Computed values

Ni2Ga (space group P6_3/mmc, hexagonal) by DFT (PBEsol) => ΔEf -0.37 eV per atom
MoCl3, 2D form by DFT (PBE) (remark: not the ground state) => largest local spin magnetic moment μ_spin 0.772 Bohr magnetons
Pb2SSe, 2D form, +2% biaxial strain in its plane by revPBE => strain energy 7.252 meV/atom, mean in-plane 2D stress (positive = tensile) 1.167 N/m
HfVRe (space group Imma, orthorhombic) by DFT-LDA => N(E) within ~0.2 eV of EF 0.524 states/eV per atom
Ge3Si2C (space group P3m1, trigonal) by RPBE (remark: doubtful: it includes the strain energy of another functional's geometry) => ΔEf 0.39 eV per atom
tetragonal SrC2 (space group I4/mmm) by GW (G0W0@PBE) => theoretical smallest direct gap 4.274 eV
Ba2ZrSnO6 (space group Fm-3m, cubic) by WC => hole effective mass mh* harmonically averaged over directions 1.174 m_0
Ga5BN4As2 (space group P3m1, trigonal) by PET-MAD-S 1.6 (machine-learned potential) => ΔEf -0.34 eV per atom
CoZnSe2 (space group Cm, monoclinic) by DFT (PBE) => magnetic moment per atom 0.00 Bohr magnetons per atom
CdZnS2 (space group P3m1, trigonal), +2.4% biaxial strain in the (10-10) plane, other dimensions held by PBE0@PBE => theoretical smallest direct gap 2.727 eV
In4PAs3 (space group Pm, monoclinic) by PET-OMAD-S (machine-learned potential) => softest optical mode frequency at q = 0 (negative if unstable) 39.77 cm⁻¹
HfCo2Si2 (space group I4/mmm, tetragonal) by revPBE => volume per atom 13.7 Å^3/atom
Mg6As2BiSb (space group Aem2, orthorhombic) by DFT (PBE) => N(E) within ~0.4 eV of EF 0.041 states/eV per atom, energy relative to the ordered Fmm2 structure -13.86 meV/atom
GaIn5N6 (space group P3m1) by PET-MAD-S 1.6 (machine-learned potential) => ΔEf -0.18 eV per atom
BaIn2SnO6 (space group P4/mmm, tetragonal) by DFT (PBEsol) => volume per atom 14.2 Å^3/atom
Ca2ZnN2 (space group I4/mmm, tetragonal), -1.2% uniaxial strain along [110] by DFT (PBE) => softest optical mode frequency at q = 0 (negative if unstable) 151.4 cm⁻¹
AlCu (space group P4/mmm, tetragonal), +2% biaxial strain in the (110) plane, other dimensions held by PET-OMAD-S (machine-learned potential) (remark: doubtful: it relaxed to a cell whose proportions differ from the given one's by over 8%) => strain energy 8.233 meV/atom, mean in-plane stress (negative in compression) 4.849 GPa
argutite (GeO2), +1% biaxial strain in the (001) plane, other dimensions held by rigid-ion Morse (force field) => strain energy 3.480 meV/atom, mean in-plane stress (negative in compression) 5.739 GPa
Al2Pt (space group I4/mcm, tetragonal) by optB86b-vdW => theoretical energy gap 0.00 eV; vs lab value: Al2Pt (Fm-3m): band gap 0 eV (a metal, no gap)
ScTaO4 (space group P2_1, monoclinic), +0.5% uniaxial strain along [100] by DFT (PBE) (remark: doubtful) => hole effective mass mh* harmonically averaged over directions 3.073 m_0
CsLiVO3 (space group Cmcm) by PBE+U => volume per atom 17.4 Å^3/atom
CuAl3 (space group C2/m, monoclinic) by DFT-LDA => ΔEf -0.07 eV per atom
Ge5C (space group P-62m, hexagonal), +2% biaxial strain in the (0001) plane by DFT-LDA => theoretical energy gap 0.00 eV
KLi6BiO6 (space group R-3m), +1% uniaxial strain along [1-100] by DFT (PBE) => effective mass of electrons 0.50 m_0
Ta2O5 (space group Cmmm, orthorhombic), +2% biaxial strain in the (100) plane by GW (G0W0@PBE) => theoretical energy gap 3.33 eV; vs lab value: unstrained Ta2O5 (phase not stated): band gap 4.1 eV (approximate value)
Sr6CN2Te (space group P4/mmm, tetragonal), at 6 GPa by DFT (PBEsol) => lattice parameter a 4.835 angstrom, c lattice constant 9.788 angstrom, D_calc 5.032 g/cc, average nearest-neighbour interatomic distance 2.613 angstrom, shortest N nearest-neighbour distance 2.413 angstrom, longest N bond length in the first coordination shell 2.481 angstrom
Ni2Si (space group Fm-3m) by DFT (PBE) => ΔEf -0.40 eV per atom; vs lab value: Ni2Si (anti-PbCl2 type, low-temperature form, Pnma): formation enthalpy -132 kJ/mol (298 K)
V2RuNiSi2 (space group R3m, rhombohedral) by DFT (PBEsol) (remark: doubtful: the gap is so narrow that the bands may be crossed or inverted) => theoretical energy gap 0.04 eV
Cr5Te8 (space group P-3m1, trigonal) by DFT (PBEsol) (remark: doubtful: it includes the strain energy of another functional's geometry) => ΔEf -0.13 eV per atom
TaVS2Se2, sheet by WC => magnetic moment per atom 0.21 Bohr magnetons per atom
Cs2MnS2 (space group Ibam, orthorhombic), -1% uniaxial strain along [001] by DFT (PBE) => longest S bond length in the first coordination shell 2.449 angstrom, average strain perpendicular to the loading direction 0.312 %
Zr2TiMoS8 (space group P2/m, monoclinic), -2% uniaxial strain along [100] by DFT-LDA => N(E) within ~0.4 eV of EF 0.398 states/eV per atom